[DFT-r2SCAN] melt-quenched amorphous InGaZnO4 (quench rate 3 K/ps), Ga atom (bonded to 4 O at 1.81 to 1.84 Å), defect-free quenched configuration #7 (remark: such values missed their lab check; a learned potential made the glass): ⁷¹Ga quadrupolar coupling constant C_Q = -5.6 MHz, ηQ = 0.73
[harmonic transition-state theory on r²SCAN+rVV10//rev-vdW-DF2] CH3NC(CH3)O* + O* → CH3C(O)NCH2* + OH* step on the (10-15) surface of Ru (remark: the same calculation in rev-vdW-DF2 missed its lab check on barriers): log10 of the site-normalized forward rate constant in s⁻¹ at unit coverages, 200 °C = -4.7, log10 of the site-normalized forward rate constant in s⁻¹ at unit coverages, 300 °C = -1.7, log10 of the site-normalized forward rate constant in s⁻¹ at unit coverages, 400 °C = 0.3, base-10 logarithm of the per-site reverse rate constant in s⁻¹ at 300 °C and unit coverages = 1.0
[transition-state theory on HSE06-D3(BJ)//r²SCAN+rVV10] methyl-functionalized amorphous SiO2 (model of SiOCH) with 2.8 Si-CH3/nm² and 1.4 OH/nm², reaction O-H* + Ru(acac)3 → O-Ru(acac)2* + Hacac (Ru(acac)3 = tris(acetylacetonato)ruthenium) at a full inhibitor layer of bis(dimethylamino)dimethylsilane (bound by SiMe2(NMe2)2 + H* → SiC4H12N* + C2H7N; 0.7 per nm²), 1.45 nm² supercell, gas pressure 10 Pa (remark: not checked against measurements; crowded by its periodic images; one patch of a glass that a learned potential made; the slab may have a lower form; with estimated vibrations): Arrhenius activation energy of the reaction from the adsorbed state at 250 °C = 2.67 eV, base-10 logarithm of the unimolecular rate constant from the adsorbed state in s⁻¹ at 250 °C = -15.3
[RPBE] O_i at the Σ17 (1 -5 5)/(-7 -1 1) asymmetric GB of bcc Mo, 61.9° misorientation, position 45 in the MLIP stability order of 60 sites (most stable = 1), coverage of 0.71 solute atoms per nm² (remark: not checked against measurements): energy of segregation from the most favorable bulk Mo site (negative for exothermic segregation) = -0.42 eV
[ωB97M-V//r²SCAN+rVV10] bare amorphous HfO2, etch step *Hf + *OH + HBr(g) → *Hf-Br + H2O(g) (HBr turning OH into H2O; once the site has reacted with 1 HBr), 1.19 nm² cell (remark: not checked against measurements; one patch of a glass that a learned potential made; the barrier may be largely the molecule's release from another site): energy barrier from the adsorbed state = 1.61 eV, energy of the transition state relative to the isolated reactants = 0.93 eV, reverse activation barrier relative to the adsorbed products = 0.86 eV
[DFT-r2SCAN] beta-Si3N4, P incorporated on the Si sublattice, overall spin moment 0 μB when the defect charge is -1, 1 μB when it is -2 (remark: it has rearranged away from the named sites; one charge is never the lowest (negative U); such energies were too low in their lab check): vertical optical transition energy for electron ionization at q = -2 = 2.43 eV, vertical photoluminescence energy for hole capture at charge -2 = 2.56 eV